{"compound": "perovskite SrTiO3 with 7 Sn for Ti in 8 formula units", "system": "one quasi-random cell, stress-free, space group P-1", "method": "r2SCAN+rVV10", "remark": "not checked against measurements", "largest displacement of O from its ideal site [Å]": 0.44}